Calculated properties

[CCSD(T)//ωB97X-D3(BJ)] gaseous SiF2(OH)2, name: difluorodihydroxysilane (remark: not checked against measurements): vertical ionization energy = 13.38 eV, adiabatic ionization energy = 12.21 eV
[PBE0-D3(BJ)//ωB97X-D3(BJ)] gaseous CuCl(NH2), name: amidochlorocopper (remark: not checked against measurements; lacks the spin-orbit correction): vertical ionization energy = 9.77 eV
[B2GP-PLYP-D3(BJ)//ωB97X-D3(BJ)] gaseous PdCp(NH2), name: amido(cyclopentadienyl)palladium (remark: not checked against measurements): vertical ionization energy = 7.34 eV, vertical electron affinity = 0.85 eV, adiabatic electron affinity (the anion is rearranged) = 1.43 eV
[PBE0-D3(BJ)//ωB97X-D3(BJ)] gaseous EtCpH, name: 1-ethylcyclopentadiene: vertical ionization energy = 7.92 eV, adiabatic ionization energy = 7.67 eV
[CCSD(T)//ωB97X-D3(BJ)] gaseous TaHF4, name: tetrafluorohydridotantalum (remark: not checked against measurements): vertical ionization energy = 12.86 eV, adiabatic ionization energy (the cation is rearranged) = 10.13 eV, vertical electron affinity = 0.37 eV, adiabatic electron affinity = 1.17 eV, anion vertical detachment energy = 2.13 eV
[ωB97M-V//ωB97X-D3(BJ)] gaseous Me2O, name: dimethyl ether: vertical ionization energy = 10.03 eV, adiabatic ionization energy = 9.73 eV
[PBE0-D3(BJ)//ωB97X-D3(BJ)] gaseous NbCl4(SMe), name: tetrachloro(methanethiolato)niobium (remark: not checked against measurements): vertical ionization energy = 9.57 eV, adiabatic ionization energy = 8.71 eV, vertical electron affinity = 2.64 eV, adiabatic electron affinity = 3.01 eV, anion vertical detachment energy = 3.22 eV
[B2GP-PLYP-D3(BJ)//ωB97X-D3(BJ)] gaseous Sn(O2CH)2, name: bis(formato)tin (remark: not checked against measurements): vertical ionization energy = 9.76 eV, adiabatic ionization energy = 9.35 eV, adiabatic electron affinity (the anion is rearranged) = 1.01 eV, anion vertical detachment energy (the anion is rearranged) = 1.91 eV
[ωB97M-V//ωB97X-D3(BJ)] gaseous AlH(OEt), name: ethoxohydridoaluminium (remark: not checked against measurements): vertical ionization energy = 7.53 eV, adiabatic ionization energy = 6.62 eV, vertical electron affinity = 0.82 eV, adiabatic electron affinity = 1.23 eV, anion vertical detachment energy = 1.56 eV
[B2GP-PLYP-D3(BJ)//ωB97X-D3(BJ)] gaseous Te(iPr), name: isopropyltellurium (remark: not checked against measurements; a structure keeps a stray imaginary mode): vertical ionization energy = 8.05 eV, adiabatic ionization energy = 8.04 eV, vertical electron affinity = 1.65 eV, adiabatic electron affinity = 1.70 eV
[PBE0-D3(BJ)//ωB97X-D3(BJ)] gaseous ZrEtCl3, name: trichloro(ethyl)zirconium (remark: not checked against measurements): vertical ionization energy = 9.66 eV, adiabatic ionization energy = 8.83 eV, vertical electron affinity = 0.65 eV, adiabatic electron affinity = 1.15 eV, anion vertical detachment energy = 1.77 eV
[CCSD(T)//ωB97X-D3(BJ)] gaseous SF4Br, name: bromotetrafluorosulfur (remark: not checked against measurements; a species has a lower, rearranged form; the neutral has a lower form): vertical ionization energy = 10.92 eV, adiabatic ionization energy (the cation is in loosely held pieces) = 8.39 eV, vertical electron affinity = 2.46 eV, adiabatic electron affinity = 4.88 eV